Simulation summary

compound	space group	method	calculated electronic band gap [eV]
Li2TiO3	P4/nmm	HSE	3.84
Rb3ScNb2O8	P-3m1	r2SCAN+rVV10	4.46